Computed values

compound & system & method & remark & Bader charge of Cu (ground state) [e] & Bader charge of Cu (with the core hole, counting its charge) [e] \\
\hline
adsorbate-free Cu (111) facet & surface Cu atom (bonded to 9 Cu, and to N of the adsorbate; 0.1 Å above the adsorbate-free surface's top heavy atom) beside reacted N2O (split into N2 (on Cu) and O (on Cu)), adsorbate coverage of 1.14 per nm² & r²SCAN on r²SCAN+rVV10 geometries & other products may be lower & 0.19 & 0.67 \\